Calculated properties

DFT (r2SCAN) predicts that BaAgIn$_6$ (P4/mmm) has a unit cell dimension a of 5.001 Å and a cell length c of 8.903 Å.

DFT (r2SCAN) predicts that the (11-20) surface of Mg2Zn3S3Te2 (R3m) (6.1 Å film) has a conduction band minimum below the vacuum level of 3.1 eV.

hybrid DFT (HSE06) predicts that InAl$_2$P$_3$ (Cc) has a theoretical band gap of 2.3 eV.

DFT (r2SCAN) gives Sn7Si9 (Cm) a theoretical energy gap between occupied and unoccupied states of 0.000 eV.